When the amorphous SiO2/largely crystalline HfO2 stack with an Nb–Al oxide layer, 75% Nb and 25% Al is calculated with DFT-r2SCAN (remark: a learned potential made the glass), the threshold voltage shift is -0.023 V, the extra thickness is 3.060 angstrom and the ΔE per cation vs. crystalline oxide is 0.061 eV.
When the amorphous SiO2/largely crystalline HfO2 stack with an Tm–Zr oxide layer, 50% Tm and 50% Zr is calculated with DFT-r2SCAN (remark: a learned potential made the glass), the threshold voltage shift is -0.135 V, the extra thickness is 2.584 angstrom and the ΔE per cation vs. crystalline oxide is 0.281 eV.
We ran DFT-r2SCAN on amorphous SiO2/largely crystalline HfO2 with an oxide layer of 75% Sr and 25% Sn (remark: a learned potential made the glass) and found that its threshold voltage shift is -0.890 V, its extra thickness is 2.574 angstrom and its ΔE per cation vs. crystalline oxide is -0.714 eV.
When the amorphous SiO2/largely crystalline HfO2 stack with an Be–Ca oxide layer, 75% Be and 25% Ca is calculated with DFT-r2SCAN (remark: a learned potential made the glass), the threshold voltage shift is -0.222 V, the extra thickness is 1.351 angstrom and the ΔE per cation vs. crystalline oxide is 0.127 eV.